Calculated properties

Cd4OS3 (Pmn21) / DFT-r2SCAN / averaged Cd self-IFC: 104 N/m / averaged O self-IFC: 147 N/m / averaged S self-IFC: 123 N/m
Mg2HfO4 (Fd-3m), temperature: 300 K / DFT-r2SCAN / median mean free path of heat carriers: 150 nm / median group velocity of heat-carrying phonons: 3.7 km s⁻¹ / median phonon lifetime (heat-carrying modes): 33 ps
Mn3O2F4 (P42/mnm) / r2SCAN+U (remark: without LO-TO splitting) / highest optical phonon frequency at Γ: 680 cm⁻¹
AgMn3O8 (C2/m) / r2SCAN+U / square root of the per-axis mean-square displacement (MSD) of Ag at 298 K: 0.098 angstrom / square root of the per-axis mean-square displacement (MSD) of Mn at 298 K: 0.075 angstrom / square root of the per-axis mean-square displacement (MSD) of O at 298 K: 0.105 angstrom